3C-silicon carbide, Sr_Si, charge +2, 2 unpaired electrons, no free-carrier scattering, 1e20 defects/cm³ | PBEsol (partly with r2SCAN force constants) + T-matrix and Boltzmann transport (remark: the same calculation in r2SCAN missed its lab check on dopants that give free carriers; the defect's scattering is probably a little low; leaves out scattering by the defect's spin or reorientation; may not be converged in the phonon mesh; from a small supercell, whose images affect the defect strongly) | phonon heat conductivity at a temperature of 200 K: 138 W/mK | phonon heat conductivity at a temperature of 400 K: 106 W/mK | phonon heat conductivity at a temperature of 600 K: 84.3 W/mK